NiCp(NO) adsorbed on Ni-terminated δ-Ni2Si(100) (axes b < a < c) precovered with 4.8 I per nm², 1.05 nm² cell by rev-vdW-DF2 -> Ni–N bond distance in the adsorbate 1.80 Å, N–O bond distance in the adsorbate 1.19 Å
zinc-blende GaAs (F-43m), N on As's site next to a vacancy of Ga, in its lowest form at each charge by HSE06 (remark: the spin is unsure; it may have changed its form) -> ε(-1/-2) − E_VBM at -2% (001) biaxial strain, lowest-energy orientation 0.303 eV
monoclinic HfO2 (P21/c), In on Hf's site next to Zr on Hf's site, charge +1, spin 1, about C1 symmetry, nucleus: Hf with 7 O at 2.07 to 2.19 Å, 3.71 Å from the atom with the most spin by DD-PBE0 on HSE06 geometries (remark: the isotropic part lacks core polarization) -> isotropic component of the ¹⁷⁷Hf hyperfine tensor -10.9 MHz, axial part (A∥ − A_iso)/2 of the ¹⁷⁷Hf hyperfine tensor 0.36 MHz
Ga3AlP4 (P-43m), Rh on Ga's site, an ordered alloy by r2SCAN -> Q_Bader(Rh), q = +2 0.02 e, Q_Bader(Rh), q = +1 0.03 e, Q_Bader(Rh), q = -2 -0.09 e